Q: What does r²SCAN+U give for perovskite CeScO3?
A: The formation energy per atom is -3.90 eV atom⁻¹.

Q: What does r²SCAN+U give for sigma-Ni2P2O7 (P2_1/c)?
A: The formation energy per atom is -2.10 eV atom⁻¹.

Task: estimate the r²SCAN+rVV10 result for monoclinic Sn2SeS (P2_1/m).
Answer: formation energy per atom -0.50 eV atom⁻¹

Q: What does r²SCAN give for B20 RuGe?
A: The formation energy per atom is -0.26 eV atom⁻¹.

Q: What does r²SCAN+rVV10 give for tetragonal CoCrS2 (P-4m2)?
A: The formation energy per atom is -0.61 eV atom⁻¹.

Task: estimate the r²SCAN result for trigonal BiPdSbO6 (P312).
Answer: formation energy per atom -1.16 eV atom⁻¹

Q: What does r²SCAN give for monoclinic Cu2TiTe3 (C2/m)?
A: The formation energy per atom is -0.49 eV atom⁻¹.

Q: What does r²SCAN give for orthorhombic AgBF4 (Pnma)?
A: The formation energy per atom is -2.52 eV atom⁻¹.

Task: estimate the r²SCAN+rVV10 result for K2NaInAs2 (Ibam).
Answer: formation energy per atom -0.65 eV atom⁻¹

Q: What does r²SCAN give for Pt3CrO8 (P63mc)?
A: The formation energy per atom is -0.91 eV atom⁻¹.

Q: What does r²SCAN give for Ba2SrWO6 (C2/m)?
A: The formation energy per atom is -3.00 eV atom⁻¹.

Q: What does r²SCAN+rVV10 give for tetragonal KPrTe4 (P4/nbm)?
A: The formation energy per atom is -1.14 eV atom⁻¹.

Task: estimate the r²SCAN result for Na4MgSi2Se6 (C2).
Answer: formation energy per atom -1.13 eV atom⁻¹

Q: What does r²SCAN give for orthorhombic CuGe2P3 (Imm2)?
A: The formation energy per atom is -0.14 eV atom⁻¹.

Task: estimate the r²SCAN result for monoclinic GaTaO4 (C2/m).
Answer: formation energy per atom -2.63 eV atom⁻¹

Task: estimate the r²SCAN result for orthorhombic Hf2NiIr5 (Pbam).
Answer: formation energy per atom -0.78 eV atom⁻¹

Q: What does r²SCAN+U give for rhombohedral Ba4NiO6 (R-3c)?
A: The formation energy per atom is -2.34 eV atom⁻¹.

Q: What does r²SCAN give for orthorhombic La4O4S3 (Amm2)?
A: The formation energy per atom is -3.15 eV atom⁻¹.

Task: estimate the r²SCAN result for Zr2Al3C4 (P63/mmc).
Answer: formation energy per atom -0.61 eV atom⁻¹

Task: estimate the r²SCAN result for hexagonal Ba3FeN3 (P6_3/m).
Answer: formation energy per atom -0.74 eV atom⁻¹

Task: estimate the r²SCAN result for trigonal MgRu2O6 (P321).
Answer: formation energy per atom -1.48 eV atom⁻¹

Q: What does r²SCAN give for orthorhombic Sc3VO7 (C222_1)?
A: The formation energy per atom is -3.40 eV atom⁻¹.

Task: estimate the r²SCAN result for triclinic Li3BP2O8 (P-1).
Answer: formation energy per atom -2.53 eV atom⁻¹

Task: estimate the r²SCAN result for monoclinic K3SbO4 (P2/c).
Answer: formation energy per atom -1.70 eV atom⁻¹

Task: estimate the r²SCAN result for hexagonal BaPtO3 (P6_3mc).
Answer: formation energy per atom -1.72 eV atom⁻¹

Q: What does r²SCAN give for trigonal Na2GeTeO6 (P-31c)?
A: The formation energy per atom is -1.69 eV atom⁻¹.

Task: estimate the r²SCAN+U result for tusionite (MnSn(BO3)2).
Answer: formation energy per atom -2.38 eV atom⁻¹

Task: estimate the r²SCAN+rVV10 result for 1T-RhTe2 (P-3m1).
Answer: formation energy per atom -0.44 eV atom⁻¹

Task: estimate the r²SCAN+rVV10 result for HgAsP (R3m).
Answer: formation energy per atom 0.06 eV atom⁻¹

Q: What does r²SCAN+rVV10 give for tetragonal BaCaTe4 (P4/nbm)?
A: The formation energy per atom is -1.33 eV atom⁻¹.

Q: What does r²SCAN+rVV10 give for Mo3Te2Se4 (P3m1)?
A: The formation energy per atom is -0.57 eV atom⁻¹.

Task: estimate the r²SCAN result for Sr2Fe2OSe2F2 (I4/mmm).
Answer: formation energy per atom -2.33 eV atom⁻¹